Within MACE-MPA-0 (machine-learned potential), PbCdO₃ (R3̄) is found to have a C44 of 30.05 GPa, a Poisson's ratio ν_H in the Hill approximation of 0.350, an aggregate compressional wave velocity V_P of 4.449 km s⁻¹, an aggregate shear-wave velocity V_S of 2.137 km s⁻¹ and a Debye temperature Θ_D from the average sound velocity of 293.1 K.
ordered CdAs₁.₇₅P₀.₂₅ (P1) was studied in r²SCAN, where its theoretical energy band gap equals 1.28 eV.
Pt substituting for Cu in LuFe4Cu3O12 (Im-3) (1 in 6) was studied in r²SCAN (remark: doubtful), where its a equals 7.305 Å, its avg. dopant–NN distance (4 neighbors) equals 1.978 Å and its ΔV_atom/V_atom equals 1.638 %.
Within HSE06, the (11-20) surface of CoAg (P3m1) (5.4 Å film) (remark: doubtful: the cells may be in different spin or electronic states, so their differences needn't come from the stated change) is found to have a near-Fermi-level density of states (DOS, window half-width ≈ 0.2 eV) of 0.336 states/eV per atom, a spin polarization P close to the Fermi level of -13.05 % and a maximum spin magnetic moment on a single atom of 2.082 Bohr magnetons.